Calculated properties

## Al₂B₄N₃P₃ in C222
HSEsol results
theoretical widest band gap in the vicinity of the Fermi level: 0.994 eV
theoretical energy gap between occupied and unoccupied states: 0.994 eV